Calculated properties

DFT-PBE gives InGa2Al2As5 (Cm) a theoretical direct gap E$_{g}$,dir of 0.550 eV.

DFT (LDA) gives a (100) slab of AsIn$_{3}$Sb$_{2}$ (I$\bar{4}$m2, No. 119) (6.8 Å film) (remark: doubtful: the gap is so narrow that the bands may be crossed or inverted) a theoretical direct gap E$_{g}$,dir of 0.476 eV.